PET-MAD-S 1.6 (machine-learned potential) gives SrPtSb (P-6m2, No. 187) a volume of 27 A^3/atom.